First-principles data

crystal  space group  case  method  result
HfZrPtS6  P3m1  +0.75% biaxial strain in the (0001) plane  rVV10  energy relative to the unstrained cell 1.290 meV/atom; mean in-plane stress, positive in tension 1.258 GPa
Ga4AlPAs4  R3m  -2.25% biaxial strain in the (0001) plane, other dimensions held  PET-OMat-S+D3(BJ) (machine-learned potential)  energy relative to the unstrained cell 12.99 meV/atom; mean in-plane stress, positive in tension -4.373 GPa
SiO2  P2_1/c  -0.75% (100) biaxial strain  non-SCC DFTB (tight binding)  energy relative to the unstrained cell -0.041 meV/atom; mean in-plane stress, positive in tension -0.170 GPa
B2NP  Pmc2_1  +2.4% (001) biaxial strain  rSCAN  energy relative to the unstrained cell 18.44 meV/atom; mean in-plane stress, positive in tension 13.87 GPa
Cu2SiS3  Imm2  -1.5% (010) biaxial strain  MACE-MPA-0 (machine-learned potential)  energy relative to the unstrained cell 3.496 meV/atom; mean in-plane stress, positive in tension -2.126 GPa
KIrS2  R3m  -1.5% uniaxial strain along [0001]  PBEsol+SOC  energy relative to the unstrained cell 1.170 meV/atom; uniaxial stress, positive in tension -1.275 GPa
Cd5ZnSeS3Te2  Cm  -2% (010) biaxial strain  r2SCAN+D4  energy relative to the unstrained cell 5.113 meV/atom; mean in-plane stress, positive in tension -1.434 GPa
cubic TiS2  Fd-3m  +6.75% shear strain between [110] and [001]  BEEF-vdW  energy relative to the unstrained cell 10.70 meV/atom; shear stress 2.576 GPa